First-principles data

## In2Au15Cu2Nb (space group C2/m, no. 12), (112) face
r²SCAN results
E_surf: 1.0 J/m^2

## Ag2PdS (space group Cmcm, no. 63), (110) face
r²SCAN results
E_surf: 0.6 J/m^2

## RbReO4 (space group Pnma), (101) surface
r²SCAN+rVV10 results
E_surf: 0.3 J/m^2

## Al2CoFe (space group I4/mmm, no. 139), (103) face
r²SCAN results
E_surf: 2.4 J/m^2

## Er4Ir7Ge6 (space group Im-3m), (111) surface
r²SCAN results
E_surf: 1.8 J/m^2

## Cr4LiN5 (space group P-1, no. 2), (21-1) face
r²SCAN results
E_surf: 1.2 J/m^2

## Al5Re3Sm4 (space group C2221, no. 20), (021) face
r²SCAN results
E_surf: 1.5 J/m^2

## CdBe3Se4 (space group Pmn21), (100) surface
r²SCAN+rVV10 results
E_surf: 0.5 J/m^2

## Ta36InSi17C18 (space group P-6m2), (0001) surface
r²SCAN results
E_surf: 2.6 J/m^2

## Zr4Mg3Si2 (space group Amm2, no. 38), (001) face
r²SCAN results
E_surf: 0.8 J/m^2

## In3Sc5Mg4S16 (space group P2, no. 3), (001) face
r²SCAN+rVV10 results
remark: may be polar
E_surf: 0.9 J/m^2

## HgSiSe3 (space group Pnma), (100) surface
r²SCAN results
remark: perhaps lowered by a distortion
E_surf: 0.2 J/m^2